NbZrGe2As2 in P4mm, #99
functional: optB88-vdW
volume: 18.7 Å³ per atom

HfVW in P3m1, #156, keeping the TiVW lattice
functional: DFT (PBEsol)
resistivity at 300 K: 22.6 μΩ cm